First-principles data

| Compound | Symmetry | System | Method | Remark | Result | experimental value |
|---|---|---|---|---|---|---|
| SrMgGa | Pnma, no. 62 | - | DFT (LDA) | - | mean atomic volume 25.5 Å³ per atom | - |
| Sr3Zn8Ga3 | P-1, no. 2 | Zn_i^×, supercell size: 28 atoms | r2SCAN+rVV10 | - | density of electronic states g(E) within roughly 0.4 eV on either side of the Fermi level 0.364 states/eV per atom | - |
| YVO4 | I4_1/amd, no. 141 | Ta_Y, 1 of 6 replaced | DFT-PBEsol | - | calculated widest gap in the density of states around EF 2.642 eV; calculated E_LUMO − E_HOMO 0.000 eV | undoped YVO4 (I41/amd): band gap 3.7 eV (host lattice of activated phosphor) |
| CuRh2O4 | Fd-3m, no. 227 | F_O, 1 of 16 replaced | DFT-r2SCAN | doubtful: the cells may differ in a second way, such as a distortion that only some of them made, so their differences needn't come from the stated change | substitution energy E_sub -0.78 eV | - |
| Pt2Ni3CuAl6 | Amm2 | neutral Ni-on-Al antisite (next to 6 Al, 2 Cu, 2 Ni and 4 Pt), 24-atom cell | DFT-HSE06 | - | density of electronic states g(E) within roughly 0.4 eV on either side of the Fermi level 0.294 states/eV per atom | - |
| LuLaO2 | R-3m, no. 166 | - | DFT (LDA) | - | density of electronic states g(E) within roughly 0.4 eV on either side of the Fermi level 0.289 states/eV per atom | - |
| V3Ru4Zn | R-3m, no. 166 | - | r2SCAN+SOC | doubtful: it includes the strain energy of another functional's geometry | heat of formation -0.38 eV per atom | - |
| stannite Cu2ZnSnS4 | - | Ta_Sn, 1 of 4 replaced | B3LYP | doubtful | net spin magnetization integrated over the cell 0.000 Bohr magnetons; maximum site-projected spin moment 0.000 Bohr magnetons | - |
| Sr2Ni3 | Cmce, no. 64 | - | PBEsol+DMFT | - | largest long-lived d-shell local moment in the paramagnetic state 0.135 Bohr magnetons; maximum instantaneous local moment of a d shell 0.943 Bohr magnetons; quasiparticle mass enhancement 1.516 | - |
| Mg2SiO4 | I4_1/amd, no. 141 | As_Mg, 1 of 8 replaced | DFT-HSE06 | - | calculated E_LUMO − E_HOMO 1.704 eV; net spin magnetization integrated over the cell 1 Bohr magnetons; maximum site-projected spin moment 0.345 Bohr magnetons | - |
| KTi2F7 | Cmmm, no. 65 | - | DFT-r2SCAN | - | unit-cell parameter a 6.411 Å; cell parameter along the b axis 10.23 Å; lattice parameter c 3.981 Å | - |
| Ba2AuInO4 | P4/mmm | - | DFT (LDA) | - | calculated widest gap in the density of states around EF 1.394 eV; calculated E_LUMO − E_HOMO 1.394 eV | - |
| SnGe3Si10 | R3m | neutral Si vacancy (site 4 of 10), 42-atom cell, from the pure elements | DFT-PBEsol | - | ΔEf 0.59 eV | - |
| Rb3LaCl6 | C2/m, no. 12 | (010) facet, 8.0 Å slab | AM05 | - | IP 6.27 eV | - |
| RbSnCl3 | R-3, no. 148 | V_Rb^×, 30-atom simulation cell, with respect to the elemental phases | DFT (LDA) | doubtful: it includes the strain energy of another functional's geometry | ΔEf 4.69 eV | - |
| Mn3B2 | P4/mbm, no. 127 | - | DFT-HSE06 | - | density of electronic states g(E) within roughly 0.2 eV on either side of the Fermi level 0.430 states/eV per atom; spin polarisation in the vicinity of the Fermi level -6.46 %; maximum site-projected spin moment 2.740 Bohr magnetons | - |